DFT (LDA) predicts that LuScSiGeO7 [P1] (remark: doubtful: it includes the strain energy of another functional's geometry) has a ΔH_mix relative to LuScSi2O7 (C2) and LuScGe2O7 (C2) of 8.157 meV atom⁻¹.